DFT results

| Compound | Functional | Log10 of the backward rate constant in s⁻¹ (300 °C, per site at unit coverages) |
|---|---|---|
| decomposition of adsorbed AlH(N(CH3)3) to adsorbed Al(N(CH3)3) and an adsorbed hydrogen atom on the Al/Ir-terminated (110) surface of IrAl | harmonic transition-state theory on RPBE//rev-vdW-DF2 | 9.5 |